First-principles data

When an O atom (bonded to 3 Hf at 1.96 to 2.22 Å; 3.6 Å into the monoclinic HfO2(001) from the electrode's outer plane) in a stack of monoclinic HfO2(001) between TaN(001) electrodes is calculated with DFT-r2SCAN (remark: one small model of the interface; the stack has a lower, rebuilt form), the ground-state QTAIM charge of O is -1.33 e and the number of screening electrons drawn onto the core-hole atom in states within roughly 1 eV of the Fermi energy is 0.00.

We ran DFT-r2SCAN on O trapped at a vacancy of Ti in TiN (Fm-3m) (O next to 3 Ti and 4 N) and found that its Bader charge on O is -0.97 e and its V_Bader(O) is 9.0 Å3.

When an O atom (bonded to Si and Cl of the surface) of reacted atomic O (turned into ClO (with Cl from the slab, on Si)) on (101) face of alpha-cristobalite (SiO2) bearing 4.9 chlorine atoms per square nanometer (adsorbate coverage of 0.61 per nm²) is calculated with r2SCAN on r2SCAN+rVV10 geometries (remark: other products may be lower), the ground-state QTAIM charge of O is -1.05 e.

We ran r2SCAN on r2SCAN+rVV10 geometries on a surface O atom (bonded to H and 2 Zn, and to Si of the adsorbate; 1.7 Å below the adsorbate-free surface's top heavy atom) beside intact adsorbed SiCl4 on amorphous InGaZnO4 with 6.9 OH groups/nm² (adsorbate coverage of 0.86 per nm²) (remark: one small patch, and a learned potential made the glass; the surface is metastable, as it has a lower form; at best metastable, as a reacted form is lower) and found that its ground-state QTAIM charge of O is -1.43 e and its Bader charge on core-ionised O, counting the hole's positive charge is -0.92 e.

We ran DFT-r2SCAN on oxygen substituting for phosphorus in GaP (charge -1, atom: O with 3 Ga at 1.93 to 2.07 Å, part of the defect) and found that its O Bader charge q (ground state) is -1.18 e.

We ran DFT-r2SCAN on one additional O atom incorporated in an amorphous W2N matrix (in one cell, at the most stable site, with nearby atoms W 1.99, W 2.05, W 2.25, N 2.27 Å away) (remark: a learned potential made the glass) and found that its O Bader charge is -1.17 e, its estimated oxygen partial volume v_O is 5.8 Å3 and its displacement of the most displaced host atom (N) is 0.39 Å.

When the complex formed by oxygen substituting for nitrogen and an oxygen interstitial defect in β-Si3N4 (No. 176) (charge -1, on the N site with 3 Si at 1.73 Å, atom: O with 2 Si at 1.64 Å, part of the defect) is calculated with DFT-r2SCAN, the O Bader charge q (ground state) is -1.64 e.

We ran DFT-r2SCAN on Cl on O's site in monoclinic ZrO2 (P21/c) (charge +1, on the O site with 3 Zr at 2.05 to 2.16 Å) and found that its QTAIM charge of a single O atom 3.9 Å away from the defect centre is -1.35 e, its QTAIM charge of a single O atom 4.0 Å away from the defect centre is -1.35 e, its QTAIM charge of a single O atom 4.3 Å away from the defect centre is -1.34 e, its QTAIM charge of a single O atom 4.4 Å away from the defect centre is -1.34 e and its QTAIM charge of a single O atom 4.5 Å away from the defect centre is -1.34 e.

We ran DFT-r2SCAN on a gallium vacancy in monoclinic Ga2O3 (charge -3, on the Ga site with 4 O at 1.84 to 1.87 Å, atom: O with 3 Ga at 1.89 to 1.94 Å, 2.0 Å from the defect) and found that its O Bader charge q (ground state) is -1.27 e and its Δq_Bader(O) relative to the pristine bulk is 0.04 e.

We ran r2SCAN on r2SCAN+rVV10 geometries on a surface O atom (bonded to 2 Sn, and to Mo of the adsorbate; level with the adsorbate-free surface's top heavy atom) beside the adsorbed product of the step MoO2Cl2 → MoO2Cl* + Cl* on bare rutile SnO2(110) (coverage 0.78 per nm²) (remark: the product may have lower forms) and found that its ground-state QTAIM charge of O is -1.22 e and its Bader charge on core-ionised O, counting the hole's positive charge is -0.78 e.

When an O atom (in CHO2; bonded to C, and to Hf of the surface) of reacted HCOOH (split into CHO2 (on Hf) and H (on O)) on hydroxyl-terminated monoclinic HfO2 (-111) (terminal OH: 2.3 nm⁻², bridging OH: 2.3 nm⁻², H2O: 2.3 nm⁻²) (adsorbate coverage of 0.76 per nm²) is calculated with r2SCAN on r2SCAN+rVV10 geometries (remark: other products may be lower), the ground-state QTAIM charge of O is -1.25 e, the Bader charge on core-ionised O, counting the hole's positive charge is -0.72 e and the increase in the adsorbate's Bader electron population with the core hole (an overestimate of the charge transfer) is 0.19.

When an O atom (in ClMoO2; bonded to Mo, and to Ru of the surface) of the adsorbed product of the step MoO2Cl2 → MoO2Cl* + Cl* on Ru(0001) slab with an ordered (2×2) overlayer of O adatoms in threefold hcp positions (¼ monolayer) (adsorbate coverage of 0.99 per nm²) is calculated with r2SCAN on r2SCAN+rVV10 geometries (remark: the product may have lower forms), the ground-state QTAIM charge of O is -0.90 e, the Bader charge on core-ionised O, counting the hole's positive charge is -0.65 e and the increase in the adsorbate's Bader electron population with the core hole (an overestimate of the charge transfer) is 0.84.

When the complex formed by a hydrogen interstitial defect and a hydrogen interstitial defect in hafnon (HfSiO4) (charge -2, atom: O with 1 Si at 1.73 Å and 2 Hf at 2.08 to 2.10 Å, 2.1 Å from the defect) is calculated with DFT-r2SCAN, the O Bader charge q (ground state) is -1.40 e and the Δq_Bader(O) relative to the pristine bulk is 0.08 e.

We ran DFT-r2SCAN on the complex formed by carbon substituting for oxygen and nitrogen substituting for oxygen in alpha-Al2O3 (No. 167) (net charge -1 e) and found that its q_Bader(O) averaged over 2 atoms 2.6 Å from the defect center is -1.68 e, its QTAIM charge of a single Al atom 2.6 Å away from the defect centre is 2.48 e, its QTAIM charge of a single O atom 3.0 Å away from the defect centre is -1.69 e, its QTAIM charge of a single Al atom 3.4 Å away from the defect centre is 2.50 e, its q_Bader(O) averaged over 2 atoms 3.5 Å from the defect center is -1.68 e and its QTAIM charge of a single Al atom 4.2 Å away from the defect centre is 2.50 e.

We ran DFT-r2SCAN on the complex formed by silicon substituting for yttrium and interstitial oxygen in bixbyite Y2O3 (net charge +1, at the Y lattice position having 6 O atoms 2.25 to 2.33 Å away) and found that its QTAIM charge of a single O atom 4.0 Å away from the defect centre is -1.46 e and its QTAIM charge of a single Y atom 4.6 Å away from the defect centre is 2.20 e.

When an O atom (bonded to H and C) of gaseous butanol (BuOH) (isolated gas-phase molecule) is calculated with r2SCAN on r2SCAN+rVV10 geometries, the ground-state QTAIM charge of O is -1.16 e and the Bader charge on core-ionised O, counting the hole's positive charge is -0.77 e.

We ran DFT-r2SCAN on the complex formed by interstitial oxygen and interstitial oxygen in HfZrO4 (No. 7) (polar o-phase, Hf/Zr on alternating (001) planes, q = +2, at sites O (2 Hf at 2.04–2.13 Å, 1 Zr at 2.17 Å) and O (2 Zr at 2.04–2.16 Å, 1 Hf at 2.13 Å)) and found that its Bader charge of one O atom 3.1 Å from the defect center (higher value of the 2 types at that distance) is -0.70 e, its QTAIM charge of a single Zr atom 3.1 Å away from the defect centre is 2.67 e, its QTAIM charge of a single O atom 3.3 Å away from the defect centre is -1.30 e, its QTAIM charge of a single Zr atom 3.6 Å away from the defect centre is 2.68 e and its QTAIM charge of a single O atom 3.9 Å away from the defect centre is -1.34 e.

When an O atom (in COS; bonded to C) of reacted COS (inserted into a surface Si-Si bond) on silicon (100) surface in the 2×1 reconstruction with one hydrogen atom bonded to each dimer atom (adsorbate coverage of 0.85 per nm²) is calculated with r2SCAN on r2SCAN+rVV10 geometries (remark: other products may be lower), the ground-state QTAIM charge of O is -1.11 e.

We ran r2SCAN on r2SCAN+rVV10 geometries on an O atom (bonded to H and C, and to Ir of the surface; donating an H bond to O) of intact adsorbed EtOH on Ir(111) surface with a 1/4 ML (2×2) oxygen overlayer in fcc hollow sites (adsorbate coverage of 0.98 per nm²) and found that its ground-state QTAIM charge of O is -1.15 e, its Bader charge on core-ionised O, counting the hole's positive charge is -0.77 e and its increase in the adsorbate's Bader electron population with the core hole (an overestimate of the charge transfer) is 0.33.

When an O atom (in C2H5O3Zn; bonded to 2 O) of the adsorbed product of the step O-ZnEt* + O3 → O-Zn(OOOEt)* (earlier: ZnEt2 binds at O-H and loses Et as C2H6) on hydroxylated wz-ZnO(0001) (5.6 μ-OH nm⁻²) (adsorbate coverage of 0.92 per nm²) is calculated with r2SCAN on r2SCAN+rVV10 geometries (remark: the slab has an unscreened polarization field; the product may have lower forms), the ground-state QTAIM charge of O is -0.08 e.

When Al on In's site next to C on O's site in bixbyite In2O3 (Ia-3) (charge +2, on the In site with 6 O at 2.13 to 2.23 Å) is calculated with DFT-r2SCAN, the q_Bader(O) averaged over 2 atoms 2.1 Å from the defect center is -1.45 e, the QTAIM charge of a single O atom 2.2 Å away from the defect centre is -1.29 e, the QTAIM charge of a single O atom 2.3 Å away from the defect centre is -1.29 e, the QTAIM charge of a single O atom 2.8 Å away from the defect centre is -1.42 e, the QTAIM charge of a single In atom 3.0 Å away from the defect centre is 1.57 e and the QTAIM charge of a single In atom 3.1 Å away from the defect centre is 1.74 e.

When a hydrogen interstitial defect in α-quartz GeO2 (No. 152) (net charge +1 e) is calculated with DFT-r2SCAN, the QTAIM charge of a single O atom 1.0 Å away from the defect centre is -1.30 e, the QTAIM charge of a single O atom 2.0 Å away from the defect centre is -1.27 e, the q_Bader(Ge) averaged over 2 atoms 2.4 Å from the defect center is 2.50 e, the QTAIM charge of a single O atom 2.6 Å away from the defect centre is -1.25 e, the QTAIM charge of a single O atom 2.7 Å away from the defect centre is -1.25 e and the QTAIM charge of a single O atom 2.8 Å away from the defect centre is -1.26 e.

We ran DFT-r2SCAN on an O atom (bonded to 3 Hf at 2.04 to 2.33 Å and 1 W at 2.06 Å; 2.1 Å into the monoclinic HfO2(010) from the electrode's outer plane) in a stack of monoclinic HfO2(010) between W(110) electrodes (remark: one small model of the interface) and found that its ground-state QTAIM charge of O is -1.33 e and its number of screening electrons drawn onto the core-hole atom in states within roughly 1 eV of the Fermi energy is -0.03.

When yttrium substituting for titanium in tetragonal SrTiO3 (No. 140) (net charge -1 e) is calculated with DFT-r2SCAN, the q_Bader(O) averaged over 6 atoms 2.1 Å from the defect center is -1.32 e, the q_Bader(Sr) averaged over 2 atoms 3.4 Å from the defect center is 1.62 e, the q_Bader(Sr) averaged over 6 atoms 3.5 Å from the defect center is 1.61 e and the q_Bader(Ti) averaged over 3 atoms 3.9 Å from the defect center is 2.29 e.